First-principles data

O7PV3, (11-20)-cut slab, ca. 8 Å thick, in the ordered crystal's own setting, outermost V sites occupied by Ti by DFT-PBEsol → maximum spin magnetic moment on a single atom 2.050 μB
Co2Ge [No. 62], (100) facet, film thickness 4.9 Å by DFT-HSE06 (remark: doubtful) → work function 4.30 eV
Ba3FeO4 [No. 167], Ga_Fe, sublattice concentration 1/4 by AM05+U → maximum spin magnetic moment on a single atom 3.670 μB
Ca2O4Sn [No. 55], C_O (5-fold site), sublattice concentration 1/32 by DFT-r2SCAN → net spin magnetization integrated over the cell 2 μB